Computed values

PBEsol predicts that a neutral As vacancy (4-fold site) in Sr2Pd4As3 (C2, no. 5) (36-atom simulation cell, with respect to the elemental phases) has a formation energy E_f of 2.93 eV.
r²SCAN+rVV10 predicts that a neutral Mo vacancy (site 2 of 2) in NbMo2Se2Te4 (P3m1) (36-atom cell, from the pure elements) has a formation energy E_f of 3.17 eV.
PBEsol gives neutral antisite Al on the Nb sublattice (site 1 of 2) in Nb4AlC2P (P-6m2, no. 187) (32-atom simulation cell, with respect to the elemental phases) a formation energy E_f of 2.44 eV.
HSE06 gives a neutral F vacancy in NaSrRhF6 (P312, no. 149) (27-atom simulation cell, with respect to the elemental phases) a formation energy E_f of 4.22 eV.
HSE06 gives the neutral As self-interstitial in Ga2Al2PAs3 (Fmm2, no. 42) (40-atom simulation cell, with respect to the elemental phases) (remark: doubtful: it includes the strain energy of another functional's geometry) a formation energy E_f of 4.01 eV.
HSE06 predicts that a neutral Ti vacancy in TiIrSi (P31m, no. 157) (27-atom simulation cell, with respect to the elemental phases) (remark: doubtful: it includes the strain energy of another functional's geometry) has a formation energy E_f of 3.31 eV.
PET-MAD-S 1.6 (machine-learned potential) predicts that neutral antisite Pt on the Rh sublattice (next to 3 Ga, 1 Pt and 8 Rh) in Rh6PtGa (C2/m, no. 12) (32-atom simulation cell, with respect to the elemental phases) has a formation energy E_f of -0.09 eV.
r2SCAN predicts that a neutral Cs vacancy in CsBiNb2O7 (Pmc21) (44-atom cell, from the pure elements) has a formation energy E_f of 5.36 eV.
r²SCAN+rVV10 gives neutral antisite Ga on the Ag sublattice in Sc2AgGa (Fm-3m, no. 225) (32-atom simulation cell, with respect to the elemental phases) a formation energy E_f of -0.58 eV.
PBEsol predicts that a neutral Al vacancy (site 1 of 2) in ZrInAl2 (I-4m2, no. 119) (36-atom simulation cell, with respect to the elemental phases) has a formation energy E_f of 2.29 eV.
r2SCAN predicts that a neutral Ge-on-Sn antisite (site 1 of 2) in SnSi2Ge3 (Pmm2) (24-atom cell, from the pure elements) has a formation energy E_f of -0.28 eV.
HSE06 gives neutral antisite Zn on the Pd sublattice (site 1 of 2) in Pd3Zn2O8 (C2/m, no. 12) (26-atom simulation cell, with respect to the elemental phases) (remark: doubtful: it includes the strain energy of another functional's geometry) a formation energy E_f of 0.92 eV.
vdW-DF-cx predicts that a neutral Sn vacancy (next to 2 Si and 2 Sn) in Sn4GeSi3 (Amm2) (32-atom cell, from the pure elements) (remark: doubtful: it includes the strain energy of another functional's geometry) has a formation energy E_f of 2.33 eV.
HSE06 gives a neutral Ba vacancy in Ba2As (Fm-3m) (24-atom cell, As-rich) (remark: doubtful: it includes the strain energy of another functional's geometry) a formation energy E_f of -0.89 eV.
TM predicts that a neutral Se vacancy (site 5 of 7) in Hf2Zr2SSe7 (P3m1) (48-atom cell, from the pure elements) (remark: doubtful: it includes the strain energy of another functional's geometry) has a formation energy E_f of 4.04 eV.
mBEEF gives a neutral Cd vacancy (site 2 of 3) in Mg2Cd4S3Se3 (P2/m, no. 10) (24-atom simulation cell, with respect to the elemental phases) (remark: doubtful: it includes the strain energy of another functional's geometry) a formation energy E_f of 2.88 eV.
r²SCAN+rVV10 predicts that neutral antisite Re on the W sublattice in NbW2ReSe8 (Imm2, no. 44) (24-atom simulation cell, with respect to the elemental phases) (remark: doubtful: it includes the strain energy of another functional's geometry) has a formation energy E_f of 1.43 eV.
HSE06 predicts that a neutral Ca-on-La antisite in Ca2La2Ru (P4/mmm) (30-atom cell, from the pure elements) (remark: doubtful: it includes the strain energy of another functional's geometry) has a formation energy E_f of 0.25 eV.
mBEEF gives neutral antisite Ge on the Te sublattice (3-fold site) in SnGe4Se3Te2 (P1, no. 1) (30-atom simulation cell, with respect to the elemental phases) (remark: doubtful: it includes the strain energy of another functional's geometry) a formation energy E_f of 1.28 eV.
HSE06 gives neutral antisite Se on the In sublattice in a sheet of InSb2Se (36-atom simulation cell, with respect to the elemental phases) (remark: doubtful: it includes the strain energy of another functional's geometry) a formation energy E_f of 1.83 eV.
PBEsol gives a neutral H interstitial in InCrGaF6 (C2, no. 5) (27-atom simulation cell, with respect to the elemental phases) a formation energy E_f of 0.22 eV.
MACE-MPA-0 (machine-learned potential) predicts that a neutral Zn vacancy (12-fold site) in NiAg2Zn5 (I4/mmm, no. 139) (32-atom simulation cell, with respect to the elemental phases) (remark: doubtful: it relaxed to a cell whose proportions differ from the given one's by over 8%) has a formation energy E_f of 0.32 eV.
GAM gives a neutral Sn vacancy (site 3 of 3) in Ba2AgZn3Sn4 (P-4m2, no. 115) (30-atom simulation cell, with respect to the elemental phases) (remark: doubtful: it includes the strain energy of another functional's geometry) a formation energy E_f of 0.50 eV.
LDA predicts that a neutral Ge vacancy in SnGeSi6 (Amm2, no. 38) (64-atom simulation cell, with respect to the elemental phases) (remark: doubtful: it includes the strain energy of another functional's geometry) has a formation energy E_f of 3.54 eV.